First-principles data

crystal; space group; system; theory; remark; ¹⁷O quadrupolar coupling constant CQ [MHz]; Voronoi spin population of the atom [electrons]
indium gallium zinc oxide; P2/m, no. 10; N_O, Ga and Zn ordered in rows, charge +1, spin 1, on the O site with 2 Ga and 2 Zn at a mean 1.99 Å, about Cs symmetry, nucleus: O with 1 Zn at 1.97 Å and 3 In at 2.17 to 2.18 Å, 2.84 Å from the atom with the most spin, mean of 2 alike; r²SCAN on HSE06 geometries; this charge is never the stable one; -1.29; 0.089